Computed values

Sr2Pt4BiAs3 in P-4m2 by DFT (r2SCAN) => interband ε2 (0.5 eV) 86, interband ε2 (0.75 eV) 34, interband ε2 (1 eV) 20, interband ε2 (1.25 eV) 24, interband ε2 (1.5 eV) 19, interband ε2 (2 eV) 12
vanadium(III) sulfide in #11 by DFT (r2SCAN) => elastic constant (C44) 57.5 GPa, elastic constant (C55) 50.0 GPa, elastic constant (C66) 50.4 GPa, elastic constant (C15) -2.5 GPa, elastic constant (C25) 6.3 GPa, elastic constant (C35) 13.5 GPa
GdK3Te2O9 in #194 by DFT (r2SCAN) => sizes of spin moments (with spin-orbit coupling, Gd) 6.82 μB, net spin moment (with spin-orbit coupling) 6.97 μB per formula unit
Au3Sn4As in Cmmm by DFT (r2SCAN) => colour CIELAB (L*) 93, colour CIELAB (a*) 0.00, colour CIELAB (b*) 0.00, colour CIELAB (C*) 0.00